DFT results

We ran r²SCAN+SOC on hexagonal ScZrCu₄Ga₂ (No. 187) and found that its ΔEf is -0.39 eV/atom.

When tetragonal PtCu (No. 99) is calculated with DFT-r2SCAN, the ΔEf is -0.12 eV/atom.

We ran OFR2 on orthorhombic FeCuB₂ (No. 44) and found that its ΔEf is 0.21 eV/atom.

We ran optB88-vdW on tetragonal Li₄TiS₄ (No. 121) and found that its ΔEf is -1.53 eV/atom.

We ran r²SCAN+D3(BJ) on trigonal TiNbSe₄ (No. 164) and found that its ΔEf is -1.13 eV/atom.

We ran DFT-PBEsol on cubic Cs₃NaSe (No. 221) and found that its ΔEf is -0.57 eV/atom.

We ran optB86b-vdW on Zr4Pt4PbGeSn2 (Cm) (remark: doubtful: it includes the strain energy of another functional's geometry) and found that its ΔEf is -0.94 eV/atom.

When rhombohedral H₄SnNI₃ (No. 146) is calculated with DFT-r2SCAN, the ΔEf is -0.55 eV/atom.

We ran r²SCAN+rVV10 on trigonal LaYCN₂O₂ (No. 156) and found that its ΔEf is -2.39 eV/atom.

When trigonal EuMn₂As₂ (No. 164) is calculated with DFT-HSE06 (remark: not the ground state; doubtful), the ΔEf is -0.89 eV/atom.

We ran DFT-PBEsol on KAu2 (Imma) and found that its ΔEf is -0.12 eV/atom.

When orthorhombic YWO₄ (No. 65) is calculated with DFT-PBEsol, the ΔEf is -2.69 eV/atom.

When Ba3SrO4 (Cmmm) is calculated with DFT (LDA), the ΔEf is -2.94 eV/atom.

We ran optB88-vdW on monoclinic BaAu₂SnO₂Se₂ (No. 5) (remark: doubtful: it includes the strain energy of another functional's geometry) and found that its ΔEf is -1.02 eV/atom.

When trigonal Na₂HfF₆ (No. 162) is calculated with SCAN, the ΔEf is -3.62 eV/atom.

When trigonal Li₃YSc₂S₃Te₃ (No. 157) is calculated with PET-MAD-S 1.6 (machine-learned potential), the ΔEf is -1.72 eV/atom.

When monoclinic BiRhCl₆ (No. 5) is calculated with DFT-r2SCAN (remark: doubtful: it includes the strain energy of another functional's geometry), the ΔEf is -0.97 eV/atom.

We ran r²SCAN-L on Ba2LaLuPd4P4 (C2/m) (remark: doubtful: it includes the strain energy of another functional's geometry) and found that its ΔEf is -1.16 eV/atom.

We ran rev-vdW-DF2 on monoclinic K₆Zn₃O (No. 12) (remark: doubtful: it includes the strain energy of another functional's geometry) and found that its ΔEf is -0.29 eV/atom.

We ran DFT-PBEsol on tetragonal HfZrLiZn (No. 99) and found that its ΔEf is 0.06 eV/atom.

We ran r²SCAN+SOC on rhombohedral Ti₃VC₃N (No. 160) (remark: doubtful: it includes the strain energy of another functional's geometry) and found that its ΔEf is -1.18 eV/atom.

We ran DFT-PBEsol on tetragonal NbNiSi (No. 129) and found that its ΔEf is -0.76 eV/atom.

We ran r²SCAN+SOC on rhombohedral AgAuSn (No. 166) (remark: doubtful: it includes the strain energy of another functional's geometry) and found that its ΔEf is -0.02 eV/atom.

When tetragonal HfIrAgSn (No. 119) is calculated with DFT-r2SCAN, the ΔEf is -0.37 eV/atom.

When tetragonal MgLaGe₂ (No. 123) is calculated with rev-vdW-DF2, the ΔEf is -0.51 eV/atom.

We ran OFR2 on rhombohedral CdPbPAs (No. 160) and found that its ΔEf is 0.03 eV/atom.

When Ba4As9P3 (P1) is calculated with DFT-HSE06, the ΔEf is -0.73 eV/atom.

When rhombohedral In₂Al₃As₂Sb₃ (No. 160) is calculated with SG4, the ΔEf is -0.07 eV/atom.

When Sn2SiGeSe6 (P21) is calculated with r²SCAN+rVV10, the ΔEf is -0.42 eV/atom.

We ran DFT-r2SCAN on monoclinic Mg₂Pb₄S₃Se₃ (No. 8) and found that its ΔEf is -0.92 eV/atom.

When monoclinic TiSeTe (No. 12) is calculated with DFT-HSE06 (remark: doubtful: it includes the strain energy of another functional's geometry), the ΔEf is -1.06 eV/atom.

We ran DFT-r2SCAN on monoclinic Ti₃Co₆NiPt₂ (No. 12) (remark: doubtful) and found that its ΔEf is -0.43 eV/atom.